First-principles data

Calculations on Hf₃C₂F (space group P-3m1) (at the lattice parameters of Hf₃C₂N) with HSE06 yield a lowest optical-branch frequency at the BZ center (negative for an imaginary mode) of 105.3 cm⁻¹.
Calculations on YPdAu₄ (space group R3m) with PBEsol (remark: doubtful: the average over energy may be far from the value at the Fermi level itself, and can even change the other way) yield a density of states N(E) averaged over approximately E_F ± 0.2 eV of 0.476 states/eV per atom.